DFT results

PET-MAD-S 1.6 (machine-learned potential) run on Hg3MgS2Te2 (R3m, no. 160) finished: G_VRH = 8.89 GPa, Young's modulus (Voigt–Reuss–Hill average) = 24.94 GPa, elastic modulus C11 = 64.92 GPa, elastic modulus C12 = 32.03 GPa, elastic modulus C13 = 29.37 GPa, elastic modulus C33 = 71.51 GPa
SevenNet-l3i5 (machine-learned potential) run on CuS2SeSnY (Cc, no. 9) finished: G_VRH = 18.19 GPa, Young's modulus (Voigt–Reuss–Hill average) = 47.09 GPa, maximum phonon frequency at Γ (simulation cell) = 271.4 cm⁻¹, mixing enthalpy with respect to Ama2 YCuSnS3 and Ama2 YCuSnSe3 = 0.413 meV atom⁻¹, Poisson's ratio (Hill) = 0.294, longitudinal sound velocity v_l (polycrystalline) = 3.520 km s⁻¹
PET-MAD-S 1.6 (machine-learned potential) run on Pd3PtW2 (Pmm2, no. 25) finished: G_VRH = 102.2 GPa, Young's modulus (Voigt–Reuss–Hill average) = 268.5 GPa, Poisson's ratio (Hill) = 0.314, longitudinal sound velocity v_l (polycrystalline) = 4.814 km s⁻¹, transverse wave speed c_T in a polycrystalline solid = 2.505 km s⁻¹, Debye temperature from elastic wave velocities = 338.4 K
MACE-MPA-0 (machine-learned potential) run on BaLa2Mg3 (P4/mmm, no. 123) finished: G_VRH = 18.03 GPa, Young's modulus (Voigt–Reuss–Hill average) = 44.97 GPa, elastic modulus C11 = 44.78 GPa, elastic modulus C12 = 23.67 GPa, elastic modulus C13 = 22.71 GPa, elastic modulus C33 = 39.50 GPa
Stillinger-Weber (force field) run on Cd2Hg2SeTe3 (P3m1) finished: G_VRH = 18.05 GPa, Young's modulus (Voigt–Reuss–Hill average) = 47.69 GPa, elastic modulus C11 = 70.41 GPa, elastic modulus C12 = 33.69 GPa, elastic modulus C13 = 29.85 GPa, elastic modulus C33 = 72.48 GPa
HSE06 run on NiSr (P6_3/mmc, no. 194) finished: G_VRH = 20.19 GPa, Young's modulus (Voigt–Reuss–Hill average) = 52.00 GPa, elastic modulus C11 = 63.78 GPa, elastic modulus C12 = 26.68 GPa, elastic modulus C13 = 26.13 GPa, elastic modulus C33 = 84.99 GPa
MACE-MPA-0 (machine-learned potential) run on K2S4SrZn2 (C2/m, no. 12) finished: G_VRH = 11.85 GPa, Young's modulus (Voigt–Reuss–Hill average) = 30.22 GPa, Poisson's ratio (Hill) = 0.275, longitudinal sound velocity v_l (polycrystalline) = 3.583 km s⁻¹, transverse wave speed c_T in a polycrystalline solid = 1.995 km s⁻¹, Debye temperature from elastic wave velocities = 222.3 K
PET-MAD-S 1.6 (machine-learned potential) run on PtCuAgZn (P4mm) finished: G_VRH = 39.13 GPa, Young's modulus (Voigt–Reuss–Hill average) = 106.5 GPa, elastic modulus C11 = 172.4 GPa, elastic modulus C12 = 98.05 GPa, elastic modulus C13 = 121.0 GPa, elastic modulus C33 = 129.8 GPa